When NbVInC (P-3m1) is calculated with r2SCAN, the ΔEf is -0.46 eV atom⁻¹.